First-principles data

GeSi3C3Sn (space group No. 6), -2.4% (010) biaxial strain by DFT (LDA) => lattice constant a 5.496 Å, lattice constant b 3.359 Å, lattice constant c 5.715 Å, density 4.905 g/cm³, mean distance to the nearest neighbour 1.944 Å, shortest distance from Ge to its first shell of neighbours 2.244 Å